First-principles data

formula	space group	case	method	remark	result
β-trisilicon tetranitride	-	interstitial Fe (Fe<sub>i</sub>), neutral, 2 unpaired electrons, 1e20 defects/cm³, averaged over directions	HSE06 (partly with r2SCAN force constants) + T-matrix and Boltzmann transport	the same calculation in r2SCAN missed its lab check; leaves out scattering by the defect's spin or reorientation; may not be converged in the phonon mesh; this method makes the pure crystal's conductivity far too high; a defect's relative effect may be much too large	phonon thermal conductivity degradation (T = 300 K) 41 %
cubic BAs	F-43m	Na on B's site, charge -2, Na relaxed off the site, like an interstitial beside a vacancy, no free-carrier scattering, 1e20 defects/cm³	PBEsol (partly with r2SCAN force constants) + T-matrix and Boltzmann transport	the same calculation in r2SCAN missed its lab check on dopants that give free carriers; from a small supercell, whose images affect the defect strongly; rough, as a distortion around the defect is nearly unstable	phonon thermal conductivity degradation (T = 300 K) 93 %; defect-induced thermal resistivity at room temperature 10 m K/kW
zinc blende GeSi	-	interstitial C (C<sub>i</sub>), ordered model, charge +1, 1 unpaired electron, no free-carrier scattering, 1e20 defects/cm³	r2SCAN + T-matrix and Boltzmann transport	this method missed its lab check on dopants that give free carriers; leaves out scattering by the defect's spin or reorientation; the real, disordered material conducts heat much less well	phonon thermal conductivity degradation (T = 300 K) 64 %; defect-induced thermal resistivity at room temperature 14 m K/kW
ZnTe (zinc telluride)	-	Fe-for-Zn substitution (FeZn), neutral, 4 unpaired electrons, 1e20 defects/cm³	r2SCAN + T-matrix and Boltzmann transport	this method missed its lab check; leaves out scattering by the defect's spin or reorientation	phonon thermal conductivity degradation (T = 300 K) 5.8 %; defect-induced thermal resistivity at room temperature 3.4 m K/kW
MgO	Fm-3m	V on Mg's site, charge +1, 2 unpaired electrons, no free-carrier scattering, 1e20 defects/cm³	PBEsol (partly with r2SCAN force constants) + T-matrix and Boltzmann transport	the same calculation in r2SCAN missed its lab check on dopants that give free carriers; the defect's scattering is probably a little low; leaves out scattering by the defect's spin or reorientation; sensitive to a small gap between the defect's levels	phonon thermal conductivity degradation (T = 300 K) 12 %; defect-induced thermal resistivity at room temperature 2.6 m K/kW
cubic diamond (carbon)	-	Mo substitutional (MoC), charge +2, Mo relaxed off the site, no free-carrier scattering, 1e20 defects/cm³	HSE06 (partly with r2SCAN force constants) + T-matrix and Boltzmann transport	the same calculation in r2SCAN missed its lab check on dopants that give free carriers; from a small supercell, whose images affect the defect strongly	phonon thermal conductivity degradation (T = 300 K) 83 %; defect-induced thermal resistivity at room temperature 1.9 m K/kW
bixbyite In2O3	Ia-3	P on O's site, charge +3, P relaxed off the site, like an interstitial beside a vacancy, no free-carrier scattering, 1e20 defects/cm³	r2SCAN + T-matrix and Boltzmann transport	this method missed its lab check on dopants that give free carriers; the defect's scattering is probably a little low	phonon thermal conductivity degradation (T = 300 K) 44 %; defect-induced thermal resistivity at room temperature 59 m K/kW
zinc blende aluminum monophosphide	-	Cr-for-Al substitution (CrAl), charge +1, 2 unpaired electrons, no free-carrier scattering, 1e20 defects/cm³	PBEsol (partly with r2SCAN force constants) + T-matrix and Boltzmann transport	the same calculation in r2SCAN missed its lab check on dopants that give free carriers; the defect's scattering is probably a little low; leaves out scattering by the defect's spin or reorientation	phonon thermal conductivity degradation (T = 300 K) 32 %; defect-induced thermal resistivity at room temperature 5.6 m K/kW
beta-gallium sesquioxide	C2/m	interstitial Al (Al<sub>i</sub>), charge +3, no free-carrier scattering, 1e20 defects/cm³, averaged over directions	PBEsol (partly with r2SCAN force constants) + T-matrix and Boltzmann transport	the same calculation in r2SCAN missed its lab check on dopants that give free carriers; the defect's scattering is probably a little low; probably a little high, from the phonon mesh	phonon thermal conductivity degradation (T = 300 K) 33 %; defect-induced thermal resistivity at room temperature 29 m K/kW
AlN (aluminium nitride)	-	interstitial Ti (Ti<sub>i</sub>), charge +2, 2 unpaired electrons, no free-carrier scattering, 1e20 defects/cm³, averaged over directions	HSE06 (partly with r2SCAN force constants) + T-matrix and Boltzmann transport	the same calculation in r2SCAN missed its lab check on dopants that give free carriers; the defect's scattering is probably a little low; leaves out scattering by the defect's spin or reorientation	phonon thermal conductivity degradation (T = 300 K) 56 %; defect-induced thermal resistivity at room temperature 3.8 m K/kW
AlSb (aluminium antimonide)	-	vacancy on the Sb sublattice, charge +1, no free-carrier scattering, 1e20 defects/cm³	r2SCAN + T-matrix and Boltzmann transport	this method missed its lab check on dopants that give free carriers; the defect's scattering is probably a little low; a lower structure may have been missed; this charge state may not be the stable one	phonon thermal conductivity degradation (T = 300 K) 78 %; defect-induced thermal resistivity at room temperature 58 m K/kW
GaAs (gallium monoarsenide)	-	interstitial F (F<sub>i</sub>), charge +1, no free-carrier scattering, 1e20 defects/cm³	r2SCAN + T-matrix and Boltzmann transport	this method missed its lab check on dopants that give free carriers; the defect's scattering is probably a little low; rough, as an atom is too loosely held to be harmonic; its structure depends on the supercell's size	phonon thermal conductivity degradation (T = 300 K) 44 %; defect-induced thermal resistivity at room temperature 18 m K/kW